DFT results

- InCr(BF4)2 in C2/m: r2SCAN+U d ln M/d ln V 0.05, modulus of hydrostatic compression 16.3 GPa
- La₂O₂(CN₂) in P6₃/mmc: r2SCAN shifted to the HSE06 gap photon energy at which the direct absorption coefficient reaches 1 μm⁻¹ 5.26 eV, theoretical absorption onset relative to the band gap 0.22 eV, photon energy at which the direct absorption coefficient reaches 10 μm⁻¹ 5.47 eV, coefficient of direct absorption for 589 nm light 0.00 per μm, ideal PCE at 0.5 μm absorber thickness (direct transitions only) 0.0 %
- BaAg₂GaSn in P4/nmm: r²SCAN Fermi-level DOS including spin-orbit effects 0.53 per eV per atom
- Sn₄GeTe₅ in I4: r2SCAN+rVV10 shifted to the HSE06 gap no(589 nm) 3.06, c-axis refractive index at 589 nm 5.05
- Ag₂Ga₃Al₃ in C2/m: r²SCAN average Bader volume of Ag 20.7 Å³, average Bader volume of Ga 18.4 Å³, average Bader volume of Al 14.1 Å³
- YNi₄Cu₈ in I4/mmm: r²SCAN ε2 at 3 eV excluding the intraband (Drude) term 13, ε2 at 5 eV excluding the intraband (Drude) term 6.2
- FrRb₂Au₃P₂ in R-3m: r2SCAN+rVV10 distance between the nearest gold and phosphorus atoms 2.40 Å, distance between the nearest rubidium and phosphorus atoms 3.42 Å, distance between the nearest francium and gold atoms 3.84 Å
- rhodonite (MnSiO₃): r2SCAN+U shifted to the HSE06 gap refractive index at 589 nm in a direction 32° from the a axis 1.72, n (λ = 589 nm, E at 44° to c) 1.73, n (λ = 589 nm, E at 50° to c) 1.74
- BaPdCuSi₂ in I-4m2: r²SCAN reflectivity at 450 nm 36 %, reflectivity at 550 nm 37 %, reflectivity at 633 nm 55 %, reflectivity at 650 nm 55 %
- SrMgAsBr in R-3m: r2SCAN+rVV10 effective hole mass parallel to the ab plane 0.95 m0
- Al2SeSBr2 in Cm: HSE06 theoretical electronic band gap 4.12 eV
- SbI₃Cl₈ in P-1: HSE06 theoretical electronic band gap 2.17 eV
- LuCuAl in P-62m: r²SCAN formation energy per atom -0.50 eV atom⁻¹
- Hf₃Pd₂Zn in P4mm: r²SCAN ρλ product along the least favorable axis 31.9 ×10⁻¹⁶ Ω m², transport spin polarisation -31 %
- MnNi₆Ir in P4/mmm: r²SCAN total magnetic moment per atom 1.23 μB/atom
- Cs₃LaTm₂Te₆ in C2/m: r2SCAN+rVV10 (remark: 4f levels left out) hull distance 7 meV/atom, mass per unit volume 5.75 g/cm^3, ΔEf with SOC -1.654 eV atom⁻¹
- BaPTe₃ in P2₁/c: r2SCAN+rVV10 band gap pressure coefficient -24.7 meV/GPa, theoretical band-gap deformation potential dE_g/d ln V 0.65 eV, theoretical logarithmic volume derivative of the minimum direct bandgap 0.71 eV, modulus of hydrostatic compression 26.3 GPa
- Eu₃B₂S₆ in C2/c: r²SCAN total magnetic moment per atom 1.91 μB/atom
- CoRuRh₆ in P4/mmm: r²SCAN formation energy per atom 0.02 eV atom⁻¹
- Nb₂Cr₃Ga in R-3m: r²SCAN reflectivity at 450 nm 56 %, reflectivity at 550 nm 62 %, reflectivity at 633 nm 60 %, reflectivity at 650 nm 60 %
- orthorhombic perovskite ScVO₃: r2SCAN+U bulk elastic modulus 202 GPa
- Hf₄GaC₂As in P-6m2: r²SCAN formation energy per atom -0.96 eV atom⁻¹
- Cu₂Mn₃Ti(PO₄)₆ in P1: r2SCAN+U electron effective mass along [010] 1.8 m0, effective electron mass at 12° to the [10−1] direction 22 m0
- C₁₀H₁₂F₂O₂S in P2₁: r2SCAN+rVV10 modulus of elasticity in shear 4.6 GPa, E-modulus 12.4 GPa, Poisson's ratio σ 0.34, mass per unit volume 1.56 g/cm^3, modulus of hydrostatic compression 12.4 GPa, universal anisotropic index 5.3